First-principles data

Within DFT-r2SCAN, Cl solute at the Rh Σ5(310)[001] STGB (fcc) (substituting for Rh, 1.09 solute atoms per nm²) (remark: the solute changed the boundary's structure) is found to have a shortest Cl-Rh distance of 2.34 Å, a Bader charge of the Cl solute of -0.44 e and an expansion normal to the boundary, relative to the clean one of 0.02 Å.